Calculated properties

| Formula | Space group | System | Theory | Remark | Result | experiment |
|---|---|---|---|---|---|---|
| Si3GeS4Se4 | P1, #1 | - | PET-OMAD-S+D3(BJ) (machine-learned potential) | - | shear modulus (Hill average) 18.18 GPa; Young's modulus (Hill average) 44.47 GPa; highest zone-centre vibration of the computed cell 524.4 cm⁻¹; energy of mixing from GeSSe and SiSSe in the Pc structure 5.699 meV/atom; Poisson's ratio (Hill average) 0.223; longitudinal speed of sound in a polycrystal 3.681 km/s | - |
| β-NaFeO2-type magnesium silicon nitride | - | (100) surface plane, 13.3 Å film | LAK | - | electron affinity 2.39 eV | - |
| LaYSc2O6 | Pmn21 | - | PBE | doubtful: it includes the strain energy of another functional's geometry | energy of formation -3.52 eV/atom | - |
| beta-trisilicon tetranitride | - | (0001) surface plane, 4.3 Å film | PBEsol+D3(BJ) | doubtful: it includes the strain energy of another functional's geometry | surface energy 3.53 J/m2 | Si3N4 (phase not stated): mean surface energy 1.8 J/m² (powder, clean, not oxidised) |
| TaNbAsP | Imm2, #44 | (010) surface plane, 3.4 Å film | PBE | - | electron affinity 4.75 eV | - |
| InGaS2 | Pmn2_1, #31 | (100) surface plane, 3.8 Å film | HSE06@PBE | - | theoretical smallest direct gap 2.016 eV | - |
| P | - | sheet | HSE06 | - | theoretical widest gap near the Fermi level 2.749 eV; theoretical gap between filled and empty levels 2.749 eV | - |
| Mg2WB6 | P6/mmm | Pb substituting for Mg, 1 in 8 | PBEsol | - | density of states within about 0.4 eV of the Fermi level 0.234 states/eV per atom | - |